Computed values

compound	case	method	remark	result
O3 adsorbed on Ir(111) precovered with 3.1 acac per nm²	1.61 nm² cell, acac: acetylacetonate	rev-vdW-DF2	this method missed its lab check on clean surfaces; the layer rearranges into a higher form than its reference, and a lower one may exist; an adsorbed state may be short-lived; it may split as it lands; the layer has a lower arrangement that the search missed; the search may have missed a lower arrangement of the layer	adsorbate binding energy (negative = attractive) -2.72 eV
adsorbed SiCl3I on Si–Ti-terminated C54-TiSi2(131) (lattice constants ordered a < b < c)	-	rev-vdW-DF2	this method missed its lab check; an adsorbate has partly split; some starts fell apart, so it may be short-lived	adsorbate binding energy (negative = attractive) -2.29 eV; formation energy relative to HCl(g), SiH4(g), HI(g) and H2(g) -5.29 eV
H2O on hydroxylated α-Al2O3(0001) (5.1 terminal OH, 5.1 bridging OH per nm²)	molecular adsorption, coverage 0.73 nm⁻²	RPBE-D3//r2SCAN+rVV10	not checked against measurements	electronic adsorption energy ΔE_ads, exothermic negative -0.85 eV
SiMe3(OMe) adsorbed on bare TiN(100)	coverage 0.86 per nm², intact	RPA@PBEsol//r2SCAN+rVV10	not checked against measurements	electronic adsorption energy ΔE_ads, exothermic negative -0.76 eV
HCOOH over Ru(0001) partly covered by a (2×2) O adlayer of one-quarter monolayer in hcp threefold hollows	molecular adsorption, coverage 0.99 nm⁻²	vdW-DF2	not checked against measurements	electronic adsorption energy ΔE_ads, exothermic negative -0.90 eV
TaF4/Al3Ta(110) (Al-terminated)	-	rev-vdW-DF2	this method missed its lab check	adsorbate binding energy (negative = attractive) -3.09 eV; formation energy relative to Ta(s), HF(g) and H2(g) -5.97 eV
adsorbed SiCl4 on Si(110):H with every surface Si site bearing one H	molecular adsorption, coverage 0.80 nm⁻²	CCSD(T)-corrected RPA+rSE//r2SCAN+rVV10	not checked against measurements	electronic adsorption energy ΔE_ads, exothermic negative -0.30 eV
SiH2Cl2 adsorbed at the hydroxylated (001) surface of anatase TiO2, with a terminal OH density of 4.7 nm⁻²	molecular adsorption, coverage 0.78 nm⁻²	RPA+rSE@PBEsol//r2SCAN+rVV10	not checked against measurements; probably bound too strongly, as single excitations are large; partly dissociated, with a bond stretched by over 18%; the real surface's reconstruction is left out	electronic adsorption energy ΔE_ads, exothermic negative -1.17 eV
AlEt3 adsorbed on hydroxylated monoclinic HfO2(-111), with 2.3 terminal OH, 2.3 bridging OH and 2.3 H2O per nm²	molecular adsorption, coverage 0.76 nm⁻²	HSE06-D3//r2SCAN+rVV10	not checked against measurements; counts from the monomer, though the vapour can be largely dimers; a bond of the surface opens	electronic adsorption energy ΔE_ads, exothermic negative -1.96 eV
surface-bound SiBr3N(CH3)2 on silicon-terminated tetragonal WSi2(112)	-	RPBE//rev-vdW-DF2	the same calculation in rev-vdW-DF2 missed its lab check	adsorbate binding energy (negative = attractive) 0.41 eV; ΔE_f (references: CH4(g), NH3(g), SiH4(g), HBr(g), H2(g)) 0.33 eV
adsorbed PH3 on alpha-quartz SiO2(0001), 9.7 geminal SiOH/nm²	molecular adsorption, coverage 0.70 nm⁻²	HSE06-D3//r2SCAN+rVV10	the same calculation in r2SCAN+rVV10 missed its lab check	electronic adsorption energy ΔE_ads, exothermic negative -0.26 eV
ZrCl4 adsorbed on hydroxylated bixbyite Y2O3(111), with 3.1 bridging OH per nm²	coverage 0.52 per nm², intact	rev-vdW-DF2//r2SCAN+rVV10	not checked against measurements; at best metastable, as a reacted form is lower in r2SCAN+rVV10; a bond of the surface opens	electronic adsorption energy ΔE_ads, exothermic negative -3.04 eV
Si2H6 on H-terminated Si0.5Ge0.5(100)-(2×1), with one H per dimer atom	molecular adsorption, coverage 0.82 nm⁻²	ωB97M-V//r2SCAN+rVV10	not checked against measurements; one random arrangement of the alloy	electronic adsorption energy ΔE_ads, exothermic negative -0.50 eV
CoCp2 adsorbed on bare Ti(0001)	molecular adsorption, coverage 0.84 nm⁻²	rev-vdW-DF2	the same calculation in r2SCAN+rVV10 missed its lab check; the program warned about an electronic state; partly dissociated, with a bond stretched by over 18%	electronic adsorption energy ΔE_ads, exothermic negative -5.61 eV
HNMe2 adsorbed on bare monoclinic ZrO2(-111)	molecular adsorption, coverage 0.75 nm⁻²	RPA+rSE@PBEsol//r2SCAN+rVV10	not checked against measurements	electronic adsorption energy ΔE_ads, exothermic negative -1.62 eV
F adatom on AlN(0001) with 3/4 of the top-layer Al atoms capped by NH2 and 1/4 by NH3	coverage of 1.00 nm⁻²	r2SCAN+rVV10	not checked against measurements; the slab has an unscreened polarization field	electronic adsorption energy ΔE_ads, exothermic negative -2.35 eV; binding energy relative to ½ F2 (negative = more stable than ½ F2) -1.49 eV
NH3 on the pristine SrO-terminated (001) surface of tetragonal SrTiO3	molecular adsorption, coverage 0.83 nm⁻²	ωB97M-V//r2SCAN+rVV10	the real surface's reconstruction is left out	electronic adsorption energy ΔE_ads, exothermic negative -0.70 eV
MoCl3/Mo(111)	-	RPBE//rev-vdW-DF2	the same calculation in rev-vdW-DF2 missed its lab check; some starts fell apart, so it may be short-lived	adsorbate binding energy (negative = attractive) -5.65 eV; formation energy relative to Mo(s), HCl(g) and H2(g) -5.07 eV
thiophene adsorbed on amorphous Si3N4 with 4.3 NH2 and 4.3 NH per nm²	coverage 0.86 per nm², intact	HSE06-D3//r2SCAN+rVV10	not checked against measurements; one small patch, and a learned potential made the glass; the surface is metastable, as it has a lower form	electronic adsorption energy ΔE_ads, exothermic negative -0.67 eV
SiHMe3 adsorbed on a free sheet of graphene	molecular adsorption, coverage 0.77 nm⁻²	rev-vdW-DF2//r2SCAN+rVV10	not checked against measurements	electronic adsorption energy ΔE_ads, exothermic negative -0.33 eV
SiMe3(NHSiMe3) adsorbed on bare NiSi(010), in the setting Pnma, whose b is the shortest axis	molecular adsorption, coverage 0.44 nm⁻²	r2SCAN+rVV10	not checked against measurements; the thin slab distorts; the surface is metastable, as it has a lower form; at best metastable, as a reacted form is lower in r2SCAN+rVV10	electronic adsorption energy ΔE_ads, exothermic negative -0.94 eV
GaEt3 adsorbed on bare amorphous InGaZnO4	coverage 0.86 per nm², intact	ωB97M-V//r2SCAN+rVV10	not checked against measurements; partly dissociated, with a bond stretched by over 18%; one small patch, and a learned potential made the glass; at best metastable, as a reacted form is lower in r2SCAN+rVV10	electronic adsorption energy ΔE_ads, exothermic negative -2.05 eV
Ga(NEt2)3 adsorbed on bare Cu(111)	coverage 0.67 per nm², intact	vdW-DF2	the same calculation in r2SCAN+rVV10 missed its lab check; counts from the monomer, though the vapour can be largely dimers	electronic adsorption energy ΔE_ads, exothermic negative -0.88 eV
AlMe3 adsorbed on bare GaP(110)	molecular adsorption, coverage 0.80 nm⁻²	r2SCAN+rVV10	this method missed its lab check; counts from the monomer, though the vapour can be largely dimers	electronic adsorption energy ΔE_ads, exothermic negative -1.42 eV